First-principles data

Calculations on ScTaRuFe (F-43m) with DFT (PBEsol) yield a density of states within about 0.2 eV of the Fermi level of 0.248 states/eV per atom, a shear modulus (Hill average) of 96.97 GPa, a Young's modulus (Hill average) of 251.8 GPa, an elastic constant C11 of 387.6 GPa, an elastic constant C12 of 118.0 GPa and an elastic constant C44 of 77.58 GPa. With HSE06 hybrid DFT, we obtain for the (100) surface of PdAu2Zn6 (C2/m) (8.3 Å film) (remark: doubtful) a density of states within about 0.2 eV of the Fermi level of 0.296 states/eV per atom. With r2SCAN meta-GGA, we obtain for a (100) thin film of InAg5Au4 (roughly 7 angstroms thick, using the ordered phase's crystallographic axes) (remark: doubtful) a density of states within about 0.2 eV of the Fermi level of 0.222 states/eV per atom. Calculations on a (001)-oriented tetragonal Ag4BaAs2 surface (P42/mnm, #136) (8.6 Å thick film) with HSE06 hybrid DFT yield a density of states within about 0.2 eV of the Fermi level of 0.191 states/eV per atom. With DFT (PBEsol), we obtain for a (10-10)-oriented trigonal Ni7Ti5 surface (P-3m1, #164) (8.2 Å thick film) a density of states within about 0.2 eV of the Fermi level of 1.331 states/eV per atom. Calculations on monoclinic Ba2N2At (C2/c, #15) with r2SCAN+SOC yield a density of states within about 0.2 eV of the Fermi level of 0.450 states/eV per atom. With r2SCAN meta-GGA, we obtain for a (110)-oriented orthorhombic AlCuNi2 surface (Pmmm, #47) (4.1 Å thick film) a density of states within about 0.2 eV of the Fermi level of 0.599 states/eV per atom. With HISS+SOC, we obtain for orthorhombic Mo3Nb2Ti (Amm2, #38) a density of states within about 0.2 eV of the Fermi level of 0.805 states/eV per atom. Calculations on a (010)-oriented orthorhombic Nb2ScB4 surface (Immm, #71) (5.0 Å thick film) with DFT (PBEsol) yield a density of states within about 0.2 eV of the Fermi level of 0.798 states/eV per atom. Calculations on a (100)-oriented tetragonal AlZnCa6 surface (I4/mmm, #139) (5.3 Å thick film) with WC (remark: doubtful) yield a density of states within about 0.2 eV of the Fermi level of 0.986 states/eV per atom. Calculations on a (100)-oriented monoclinic In2ZnAg4 surface (C2/m, #12) (11.6 Å thick film) with HSE06 hybrid DFT (remark: doubtful) yield a density of states within about 0.2 eV of the Fermi level of 0.357 states/eV per atom. Calculations on a (111)-oriented cubic Zn3Pd surface (Pm-3m, #221) (8.8 Å thick film) with WC yield a density of states within about 0.2 eV of the Fermi level of 0.465 states/eV per atom. Calculations on a (110)-oriented tetragonal CuZr4Sc surface (P4/mmm, #123) (6.7 Å thick film) with r2SCAN meta-GGA yield a density of states within about 0.2 eV of the Fermi level of 1.531 states/eV per atom. With DFT (PBEsol), we obtain for hexagonal GaMg3 (P-6m2, #187) a density of states within about 0.2 eV of the Fermi level of 0.365 states/eV per atom. Calculations on a (100)-oriented monoclinic W2Ta surface (C2/m, #12) (9.6 Å thick film) with DFT (PBEsol) yield a density of states within about 0.2 eV of the Fermi level of 1.185 states/eV per atom. With DFT (PBEsol), we obtain for tetragonal Zn5AgSc4 (P4/mmm, #123) a density of states within about 0.2 eV of the Fermi level of 0.739 states/eV per atom, a shear modulus (Hill average) of 46.71 GPa, a Young's modulus (Hill average) of 119.0 GPa, an elastic constant C11 of 117.9 GPa, an elastic constant C12 of 75.28 GPa and an elastic constant C13 of 69.37 GPa. Calculations on a (100)-oriented monoclinic Al3Cu4Ir3 surface (P2/m, #10) (22.5 Å thick film) with r2SCAN+SOC (remark: doubtful: the cells may differ in a second way, such as a distortion that only some of them made, so their differences needn't come from the stated change) yield a density of states within about 0.2 eV of the Fermi level of 0.428 states/eV per atom. With DFT-LDA, we obtain for a (110)-oriented tetragonal In4Ag surface (I4/mmm, #139) (4.6 Å thick film) (remark: doubtful) a density of states within about 0.2 eV of the Fermi level of 0.529 states/eV per atom. Calculations on the (110) surface of TiVRhGa (F-43m) (8.6 Å film) with r2SCAN meta-GGA yield a density of states within about 0.2 eV of the Fermi level of 0.375 states/eV per atom, a spin polarisation near the Fermi level of 64.95 % and a largest spin moment on one atom of 2.428 μB. Calculations on a (11-20)-oriented hexagonal GaV2C surface (P63/mmc, #194) (4.4 Å thick film) with DFT (PBEsol) yield a density of states within about 0.2 eV of the Fermi level of 0.492 states/eV per atom. With MS1, we obtain for a (0001) thin film of Pd3Rh2 (approx. thickness: 11 Å, orientation: {111} (parent cubic basis), substitution: Cu for outermost Rh) a density of states within about 0.2 eV of the Fermi level of 1.047 states/eV per atom. Calculations on a (101)-oriented tetragonal Cr2B surface (6.5 Å thick film) with MVS yield a density of states within about 0.2 eV of the Fermi level of 0.914 states/eV per atom. With DFT (PBEsol), we obtain for a (001)-oriented orthorhombic Ni2Co surface (Immm, #71) (7.3 Å thick film) a density of states within about 0.2 eV of the Fermi level of 1.087 states/eV per atom, a spin polarisation near the Fermi level of -74.61 % and a largest spin moment on one atom of 1.740 μB. With vdW-DF3-opt1, we obtain for a (100)-oriented tetragonal InCuPd2 surface (I4/mmm, #139) (6.1 Å thick film) a density of states within about 0.2 eV of the Fermi level of 0.368 states/eV per atom. With DFT (PBEsol), we obtain for the (110) surface of Ba8AuIn2 (C2/m) (11.2 Å film) a density of states within about 0.2 eV of the Fermi level of 1.197 states/eV per atom. With HSE12s+SOC, we obtain for a (11-20)-oriented trigonal WHfN surface (P3m1, #156) (7.8 Å thick film) a density of states within about 0.2 eV of the Fermi level of 0.410 states/eV per atom. With r2SCAN meta-GGA, we obtain for a (101)-oriented tetragonal In3Y6O2 surface (I4/mmm, #139) (13.7 Å thick film) a density of states within about 0.2 eV of the Fermi level of 0.578 states/eV per atom. With DFT (PBEsol), we obtain for Pd2Au2Ag3 (C2/m) a density of states within about 0.2 eV of the Fermi level of 0.311 states/eV per atom, a shear modulus (Hill average) of 45.25 GPa, a Young's modulus (Hill average) of 123.9 GPa, a Poisson's ratio (Hill average) of 0.369, a longitudinal speed of sound in a polycrystal of 3.980 km/s and a transverse speed of sound in a polycrystal of 1.814 km/s. Calculations on a (10-10)-oriented rhombohedral Mo3W5 surface (R32, #155) (4.1 Å thick film) with r2SCAN meta-GGA yield a density of states within about 0.2 eV of the Fermi level of 0.969 states/eV per atom. With DFT (PBEsol), we obtain for a (010)-oriented orthorhombic TiSiGe surface (Fdd2, #43) (8.6 Å thick film) a density of states within about 0.2 eV of the Fermi level of 0.903 states/eV per atom. Calculations on a (10-10)-oriented hexagonal InPtSr surface (P-62m, #189) (19.7 Å thick film) with r2SCAN meta-GGA yield a density of states within about 0.2 eV of the Fermi level of 0.519 states/eV per atom. Calculations on a (001)-oriented orthorhombic Pd4Pt5 surface (Immm, #71) (11.7 Å thick film) with r2SCAN meta-GGA yield a density of states within about 0.2 eV of the Fermi level of 1.815 states/eV per atom.